First-principles data

## (10-11)-oriented Tb2Ir3Si surface [P6_3/mmc]
r2SCAN results
electron work function: 3.16 eV

## (10-12)-oriented LaNi2 surface [P6_3/mmc], no spin
r2SCAN results
electron work function: 2.51 eV

## (001)-oriented Hf3ZnC2Bi surface [C2/m]
r2SCAN results
electron work function: 3.85 eV

## (001)-oriented NiPdTe surface [P4/nmm], no spin
r2SCAN+rVV10 results
electron work function: 4.44 eV

## (01-12)-oriented Y2ZrN3 surface [P-3m1]
r2SCAN results
electron work function: 1.74 eV

## (001)-oriented Zr6AgAu2 surface [Fmmm]
PBEsol results
electron work function: 4.44 eV

## (22-43)-oriented Li6CuAl2 surface [R-3m]
r2SCAN results
electron work function: 3.17 eV

## (101)-oriented Sc3Hf2N4 surface [C2/m]
r2SCAN results
electron work function: 2.90 eV

## (30-31)-oriented BaPt5 surface [P6/mmm]
r2SCAN results
electron work function: 4.18 eV

## (0001)-oriented Zr2BS MAX phase surface
r2SCAN results
electron work function: 4.84 eV

## (11-1)-oriented HfZrPd2Au4 surface [P2/c]
r2SCAN results
electron work function: 4.82 eV

## (201)-oriented Ag3Cu4O8 surface [P-1]
r2SCAN results
electron work function: 6.21 eV

## Hf2Ni2InSb [I-42d], (110) surface, no spin
r2SCAN results
electron work function: 4.09 eV

## (112)-oriented Ti3V2Re4Pd surface [P4/mmm]
r2SCAN results
electron work function: 3.97 eV

## Na14Li [I4/m], (123) surface
r2SCAN results
electron work function: 2.90 eV

## (102)-oriented RhPt2 surface [I4/mmm]
r2SCAN+rVV10 results
electron work function: 5.34 eV

## (001)-oriented V2W surface [I4/mmm]
r2SCAN results
electron work function: 3.74 eV

## TiV2Ru2 [I4/mmm], (110) surface
r2SCAN results
electron work function: 4.52 eV

## TaW2Co2NiB3 [Pnma], (121) surface, no spin
r2SCAN results
electron work function: 4.58 eV

## (107)-oriented Cs2Cu6S5 surface [I4/mmm]
r2SCAN results
electron work function: 4.16 eV

## (0001)-oriented VRu3Ir3 surface [P6_3/m]
r2SCAN results
electron work function: 5.16 eV

## (001)-oriented Hf4TiPo2 surface [I4/mmm]
r2SCAN+D4 results
electron work function: 3.67 eV

## Y2BiO [P4/nmm], (211) surface
r2SCAN results
electron work function: 2.90 eV

## (100)-oriented Bi2PtO4 surface [P4/ncc]
r2SCAN results
electron work function: 5.47 eV